aluminum nitride (AlN), defect pair of a substitutional Ti impurity at the Al site and a substitutional Zn impurity at the Al site, charge -1, spin 1/2, about Cs symmetry, nucleus: Al with 4 N at 1.87 to 1.91 Å, 3.19 Å from the atom with the most spin, mean of 2 alike
functional: DD-PBE0 on HSE06 geometries
remark: the isotropic part lacks core polarization
isotropic hyperfine parameter a for ²⁷Al: 9.60 MHz
²⁷Al anisotropic hyperfine constant b (A∥ = a + 2b): 0.94 MHz

corundum (alumina), defect pair of a substitutional Cl impurity at the O site and a substitutional Ga impurity at the Al site, charge 0, spin 1/2, about C1 symmetry, nucleus: Al with 5 O at 1.78 to 2.00 Å and 1 Cl at 2.13 Å, 4.18 Å from the atom with the most spin
functional: r2SCAN on HSE06 geometries
remark: this charge is never the stable one; the isotropic part lacks core polarization
isotropic hyperfine parameter a for ²⁷Al: 12.0 MHz
²⁷Al anisotropic hyperfine constant b (A∥ = a + 2b): 0.63 MHz